{"compound": "ScAl7N8", "space_group": "Cm", "system": "vanadium (V, which isn't a vacancy) on Al's site, an ordered alloy, on the 2a site with 4 N neighbours at a mean 1.91 Å", "method": "r²SCAN", "distance between V and its nearest neighbor N in the +1 charge state [Å]": 1.87, "off-center displacement of V (charge state +1) [Å]": 0.06, "distance between V and its nearest neighbor N in the 0 charge state [Å]": 1.95, "off-center displacement of V (charge state 0) [Å]": 0.09, "distance between V and its nearest neighbor N in the -1 charge state [Å]": 2.01, "off-center displacement of V (charge state -1) [Å]": 0.12}
{"compound": "trigonal ditantalum nitride", "space_group": "P-3m1", "system": "free-standing 0.65 nm diameter [0001] nanowire, 12 atoms/cell, cell formula Ta8N4", "method": "RPBE on rescaled r2SCAN geometries", "remark": "another spin state competes", "largest local magnetic moment on any atom [Bohr magnetons]": 0.12, "minimum atomic magnetic moment m_min (negative when opposite to the largest moment) [Bohr magnetons]": -0.03, "Σμ_i over all atoms in the 12-atom cell [Bohr magnetons]": 0.24}
{"compound": "grain boundary diffusion of Cl along the Σ5 (210)[001] symmetric tilt grain boundary in fcc Au", "method": "GGA-PBEsol", "remark": "the same calculation in r2SCAN missed its lab check; may depend on the cell's width", "migration barrier of the Cl_Au–V_Au complex in the [1-20] direction [eV]": 0.92, "Em^[001] (Cl interstitial/interstitialcy) [eV]": 0.56, "Em^[1-20] (Cl interstitial/interstitialcy) [eV]": 0.53}
{"compound": "antipolar orthorhombic (Pbca) ZrO2 with Ga on 6.25% of the cation sites and compensating vacancies on 1.56% of the O sites", "system": "clamped to the polar phase's (111) plane at +2% biaxial strain, in its own lowest orientation, one quasi-random Zr30Ga2O63 cell", "method": "r²SCAN", "remark": "not checked against measurements", "calculated energy gap (counting any defect levels) [eV]": 4.2}
{"compound": "non-crystalline Ga-Zn oxide of metal composition Ga:Zn = 2:1", "system": "O atom (of a hydroxyl; neighbours Zn at 1.93 Å (which has 4 O), Ga at 1.94 Å (6 O); H at 0.973 Å; 0.97 Å from the defect) at interstitial H (charge -1; as a hydroxyl; nearest metals Zn at 2.3 Å, Ga at 2.4 Å, Zn at 2.9 Å, Ga at 2.9 Å and Ga at 3.1 Å)", "method": "r²SCAN", "remark": "not checked against measurements; a learned potential made the glass; metals trap two of the electrons; includes a lasting rearrangement of the glass; without the cell's charged background, about 0.2 eV higher per unit of positive charge; with the core hole its sign may differ", "O 1s binding energy shift in the initial-state approximation, relative to the O mean in the pristine film [eV]": 0.04, "initial-state chemical shift of the O 1s XPS binding energy from the same atom's defect-free value [eV]": 0.74}
{"compound": "the reaction CHC* → C2* + H* on Si/Ti-terminated C54-TiSi2(131) (axes a < b < c)", "method": "RPBE//rev-vdW-DF2", "remark": "not checked against measurements", "energy change of the surface reaction, each species adsorbed on its own [eV]": 0.21}
{"compound": "single gold adatom on the (111) surface of TiN with a full monolayer of fluorine where the next nitrogen layer would be", "system": "unreacted on the surface", "method": "RPBE", "remark": "the same calculation in r2SCAN+rVV10 missed its lab check; the intact adatom is only metastable; an idealized termination", "adatom adsorption energy vs. free atom, sign chosen so that positive means bound [eV]": 0.06}
{"compound": "non-crystalline In-Zn oxide of metal composition In:Zn = 1:2", "system": "Zn atom (bonded to 4 O; 3.36 Å from the defect) at an O vacancy (charge 0; the missing O was bonded to 2 In and 1 Zn; nearest metals In at 1.6 Å, Zn at 1.6 Å, In at 2.1 Å, Zn at 2.9 Å and Zn at 3.2 Å)", "method": "HSE06 on r2SCAN geometries", "remark": "such values missed their lab check; a learned potential made the glass", "⁶⁷Zn quadrupole coupling C_Q (eQV_zz/h) [MHz]": 20.5}
{"compound": "gaseous NbF5(PMe3)", "system": "name: pentafluoro(trimethylphosphine)niobium", "method": "ωB97X-D3(BJ)", "Hirshfeld charge of the niobium atom [e]": 0.96, "minimum Hirshfeld atomic charge q(F) [e]": -0.26, "maximum F partial atomic charge (Hirshfeld) [e]": -0.25, "Hirshfeld charge of the P(CH3)3 ligand [e]": 0.34}
{"compound": "bare (0001)-oriented titanium surface", "system": "ordered monolayer of the amine C8H19N (R-NH2 → RNH2*, R = octyl), molecular coverage 5.39 nm⁻², 2 per periodic cell", "method": "rev-vdW-DF2", "remark": "r2SCAN+rVV10's magnetism here may be an artefact; without spin, though the layer may be magnetic", "tail gauche bond count [per cell]": 0, "number of adsorbate–surface bonds averaged over the molecules [per molecule]": 1, "avg. bond length, adsorbate N to substrate Ti [Å]": 2.26}
{"compound": "amorphous In-Ga oxide (In:Ga = 1:1)", "system": "H atom (neighbours Ga at 1.63 Å (which has 2 O), In at 2.14 Å (5 O), In at 2.43 Å (5 O); nearest O at 2.57 and 2.63 Å) at an O vacancy holding one H (charge 0; as H on metal; the missing O was bonded to 3 In and 1 Ga; nearest metals Ga at 1.7 Å, In at 2.2 Å, In at 2.7 Å, In at 2.8 Å and Ga at 3.5 Å)", "method": "LAK on r2SCAN geometries", "remark": "a learned potential made the glass; this form is never the stable one in HSE06", "spin-up minus spin-down s-electron count in the atomic PAW sphere [electrons]": 0.031}
{"compound": "bare (111)-oriented nickel surface", "system": "ordered monolayer of the phosphonic acid C12H27O3P (R-PO(OH)2 → RPO3H* + ½ H2, R = dodecyl), molecular coverage 3.85 nm⁻², 1 per periodic cell", "method": "optB88-vdW on rev-vdW-DF2 geometries", "remark": "this kind of calculation missed its lab check; such changes were mostly too negative; noisy by about 0.05 eV", "work function shift relative to the uncoated surface [eV]": -1.10}
{"compound": "ferroelectric Pca2_1 Hf0.5Zr0.5O2(001) film sandwiched between Ti-terminated TiN(111) electrodes under short-circuit conditions", "system": "8 cation planes thick, ordered alloy, rock-salt TiN strained to fit the film, single domain, polarization counted from cubic fluorite, with Al in place of all the outermost cations and 1/2 O removed for each outermost cation at its top interface, polarized toward the top interface, planes counted from the interface that the polarization points away from", "method": "r2SCAN+rVV10", "remark": "not checked against measurements; an interface reacted", "layer-averaged cation Bader charge (cation layer 1) [e]": 2.19, "layer-averaged cation Bader charge (cation layer 2) [e]": 2.67, "layer-averaged cation Bader charge (cation layer 3) [e]": 2.67, "layer-averaged cation Bader charge (cation layer 4) [e]": 2.67, "layer-averaged cation Bader charge (cation layer 5) [e]": 2.67, "layer-averaged cation Bader charge (cation layer 6) [e]": 2.67}
{"compound": "single Re atom on freestanding 1H-NbS2 monolayer with an S divacancy formed by removing the top and bottom S atoms of one column", "method": "rev-vdW-DF2", "remark": "not checked against measurements", "through-sheet diffusion barrier from where the atom lands [eV]": 2.04}
{"compound": "non-crystalline Ga-Zn oxide of metal composition Ga:Zn = 1:5", "system": "Zn atom (bonded to 4 O at 1.91 to 2.30 Å), pristine structure from quench run 7", "method": "r²SCAN", "remark": "such values missed their lab check; a learned potential made the glass", "⁶⁷Zn quadrupole coupling C_Q (eQV_zz/h) [MHz]": 27.4, "electric field gradient asymmetry parameter": 0.79}
{"compound": "non-crystalline In-Ga oxide of metal composition In:Ga = 3:1", "system": "O atom (bonded to 3 In and 1 Ga; 3.93 Å from the defect) at an O vacancy holding one H (charge +1; as H on metal; the missing O was bonded to 3 In and 1 Ga; nearest metals In at 2.0 Å, In at 2.1 Å, Ga at 2.1 Å, In at 2.7 Å and Ga at 3.7 Å)", "method": "r²SCAN", "remark": "such values missed their lab check; a learned potential made the glass", "¹⁷O quadrupole coupling C_Q (eQV_zz/h) [MHz]": -2.27, "electric field gradient asymmetry parameter": 0.19}
{"compound": "α-Al2O3(0001), hydroxylated, 15.3 bridging OH groups/nm²", "system": "reaction Cr(CO)6 → Cr(CO)5* + CO (neutral ligand's displacement), periodic surface cell, 1.37 nm²", "method": "transition-state theory on HSE06-D3(BJ)//r2SCAN+rVV10", "remark": "not checked against measurements; the saddle may be that of another motion", "log10 k_ads→TS (k in s⁻¹) at 300 °C": 0.3, "log10 k_ads→TS (k in s⁻¹) at 400 °C": 2.3}
{"compound": "isolated Nb adatom on the clean, W-terminated WC(0001) surface", "method": "rev-vdW-DF2", "remark": "the same calculation in r2SCAN+rVV10 missed its lab check on barriers", "ΔE_hop, easy direction [eV]": 0.387}
{"compound": "protolytic ligand exchange Zr(N(CH3)2)4 + HCOOH → Zr(N(CH3)2)3(HCOO) + HN(CH3)2 in the gas phase", "method": "ωB97X-D3(BJ)", "entropy change of the reaction at 298 K and 1 bar [J/(mol K)]": -2.4, "ΔZPE_rxn [kJ/mol]": 6.0}
{"compound": "diamond cubic silicon", "space_group": "Fd-3m", "system": "complex formed by a substitutional Pt atom and F at an interstitial site (Pt_Si–F_i), total magnetic moment 0 μB for q = +1 and 1 μB for q = 0, metastable configuration at q = 0", "method": "HSE06", "remark": "it has rearranged away from the named sites", "mass-weighted structural difference ΔQ = (Σ mi ΔR_i²)^½ between charge states +1 and 0 [amu^½ Å]": 1.78, "ΔR_max between charge states +1 and 0 [Å]": 0.10}
{"compound": "aqueous-phase reaction of HF with the cyclic silicon nitride cluster SiF2NH(SiH2NH)3 that breaks the Si–N bond of SiF2-NH", "system": "microsolvated by 3 extra waters, 1 mol/L etchant, associative route", "method": "ωB97M-V/C-PCM//B3LYP-D4", "remark": "this method missed its lab check; the change with temperature is unreliable; ωB97M-V's Si-N barriers are far below those from measured etch rates", "lg(k/s⁻¹) per bond from Eyring theory at 80 °C and c(etchant) = 1 mol/L": 4.5}
{"compound": "SiH2CH3 adsorbed on Si-terminated TaSi2(10-12) precovered with 7.9 Br per nm²", "system": "cell cross-section 1.53 nm^2", "method": "RPBE//rev-vdW-DF2", "remark": "the same calculation in rev-vdW-DF2 missed its lab check on clean surfaces; the surface itself rearranges; the layer rearranges into a higher form than its reference, and a lower one may exist; the layer has a lower arrangement that the search missed; may include a further rebuilding of the surface", "energy of formation from CH4(g), SiH4(g) and H2(g) [eV]": 1.57, "ΔΔE_ads vs. clean surface (positive = weaker binding) [eV]": 1.61}
{"compound": "interstitial O near the interface of amorphous ZrO2 on amorphous Al2O3", "system": "0.9 Å into the amorphous Al2O3 from interface 1, bonded to 2 Al + 1 Zr at charge +2, bonded to 3 Al at charge -2", "method": "TASK", "remark": "one site in one model; the defect moves or rebonds away from this site; not converged with the cell's size; its depth differs with its charge; the same calculation in HSE06 missed its lab check", "U_eff (q = 0) [eV]": 1.64, "U_eff (q = -1) [eV]": -0.71}
{"compound": "bilayer of GaSe-type GaInS2 (S-Ga-In-S from the bottom) on HfSe2 in AbC BccB stacking", "system": "stacking sequence read from the bottom up, capital letters denote anions, lattice-matched by strain", "method": "rev-vdW-DF2", "remark": "not checked against measurements", "ΔV (top vacuum − bottom vacuum) [mV]": -360.5, "frequency of the shearing vibration between rigid layers [1/cm]": 11.0, "layer-breathing phonon frequency with the layers treated as rigid [1/cm]": 27.5}